With DFT-r2SCAN, we obtain for tetragonal Mg₃As₂O₈ [I4̄, no. 82] an elastic stiffness constant C16 of 4.9 GPa.